- LiInSnTe4 (I-4, tetragonal): HSE06 calculated minimum vertical gap between the valence and conduction bands 1.71 eV
- HfTaCo4Al2 (R-3m, rhombohedral): r²SCAN magnetization M 0.38 μB/atom
- GdMgCu2 (Fm-3m, cubic): PBE atomic volume 18.8 A^3/atom
- BiCoO3 (Fddd): a learned potential, on a structure that the potential relaxed and DFT didn't volume of the MLFF-optimized structure without DFT optimization 12.81 A^3/atom, formation energy from a machine-learning potential on its own relaxed structure without DFT relaxation -1.121 eV per atom, energy relative to competing phases from a machine-learning potential, on a geometry optimized with the potential but not with DFT 136 meV per atom